NaPbScF6 (P-31c); DFT-r2SCAN; DOS effective mass md* of the conduction band: 1.1 m_0; effective density of states at the conduction band edge at 300 K: 2.7e+19 cm^-3; energy difference between the first and second conduction bands: 0.50 eV; effective mass of a hole (m*h): 1.4 m_0; hole density-of-states effective mass: 1.3 m_0; Nv at 300 K: 3.8e+19 cm^-3
Sc6Ru5Ge (Immm); DFT-r2SCAN; optical dielectric constant (real part, 633 nm): 0.51; optical dielectric constant (imaginary part, 633 nm): 14